DFT results

crystal & space group & case & lab value & functional & result \\
\hline
chalcopyrite CdP$_2$Si & - & - & density = 4 g/cm³ (chalcopyrite) & DFT-PBE & crystal density 3.88 g/cm3; energy above the lowest-energy combination of other phases -82 meV atom⁻¹; E$_{coh}$ 3.29 eV/atom \\
Y3SBr7 & P3m1 & - & - & r²SCAN+rVV10 & crystal density 4.00 g/cm3; energy above the lowest-energy combination of other phases 28 meV atom⁻¹; E$_{coh}$ 4.56 eV/atom \\
Bi$_2$Cl$_9$Rb$_3$ & P321 & - & - & r²SCAN+rVV10 & crystal density 3.67 g/cm3; energy above the lowest-energy combination of other phases 34 meV atom⁻¹; E$_{coh}$ 3.11 eV/atom \\
AgCuSe & C2/m & - & AgCuSe (eucairite): density = 7.7 g/cm³ & r²SCAN+rVV10 & crystal density 7.26 g/cm3; energy above the lowest-energy combination of other phases 22 meV atom⁻¹; E$_{coh}$ 3.45 eV/atom; total density of states (TDOS) at E$_F$ 0.08 per eV per atom \\
Ba2NiF6 & I4/mmm & - & - & DFT-r2SCAN & crystal density 5.56 g/cm3; energy above the lowest-energy combination of other phases -2 meV atom⁻¹; E$_{coh}$ 5.11 eV/atom \\
fluorite O$_2$Pa & - & - & density = 10.45 g/cm³ (fluorite) & DFT-r2SCAN & crystal density 10.87 g/cm3; energy above the lowest-energy combination of other phases -112 meV atom⁻¹; E$_{coh}$ 7.85 eV/atom; total density of states (TDOS) at E$_F$ 0.65 per eV per atom \\
IrSb$_3$Zr$_5$ & P6$_3$/mcm & - & - & DFT-r2SCAN & crystal density 8.75 g/cm3; energy above the lowest-energy combination of other phases 26 meV atom⁻¹; E$_{coh}$ 5.64 eV/atom; total density of states (TDOS) at E$_F$ 0.82 per eV per atom \\
CuMn$_2$NaO$_6$ & P6$_3$/mcm & - & - & DFT-r2SCAN & crystal density 4.04 g/cm3; E$_{coh}$ 4.53 eV/atom \\
B$_4$CsIr$_4$ & P4$_2$/n & - & - & DFT-r2SCAN & crystal density 12.82 g/cm3; E$_{coh}$ 6.06 eV/atom; total density of states (TDOS) at E$_F$ 0.31 per eV per atom \\
PbBiTh4N4 & P-3m1 & - & - & r²SCAN+rVV10 & crystal density 10.22 g/cm3; energy above the lowest-energy combination of other phases 78 meV atom⁻¹; E$_{coh}$ 6.61 eV/atom; total density of states (TDOS) at E$_F$ 0.25 per eV per atom \\
BeMn$_2$ & I4/mcm & spin polarisation off & - & DFT-r2SCAN & crystal density 7.09 g/cm3; E$_{coh}$ 3.21 eV/atom; total density of states (TDOS) at E$_F$ 0.92 per eV per atom \\
LaPdY$_2$ & Pnma & - & - & DFT-PBE & crystal density 5.96 g/cm3; energy above the lowest-energy combination of other phases 17 meV atom⁻¹; E$_{coh}$ 4.53 eV/atom; total density of states (TDOS) at E$_F$ 1.21 per eV per atom \\
O$_7$Si$_2$Sr$_3$ & I4/mmm & - & - & DFT-PBE & crystal density 5.25 g/cm3; energy above the lowest-energy combination of other phases 271 meV atom⁻¹; E$_{coh}$ 5.73 eV/atom \\
Rb2NiO3 & P-1 & - & - & r²SCAN+U & crystal density 4.03 g/cm3; energy above the lowest-energy combination of other phases 61 meV atom⁻¹ \\
Br$_5$Re$_3$Se$_2$ & R3 & - & - & r²SCAN+rVV10 & crystal density 6.23 g/cm3; energy above the lowest-energy combination of other phases 48 meV atom⁻¹; E$_{coh}$ 4.15 eV/atom \\
As$_2$Sn$_3$ & R$\bar{3}$m & - & - & DFT-r2SCAN & crystal density 6.53 g/cm3; energy above the lowest-energy combination of other phases 36 meV atom⁻¹; E$_{coh}$ 3.13 eV/atom; total density of states (TDOS) at E$_F$ 0.275 per eV per atom \\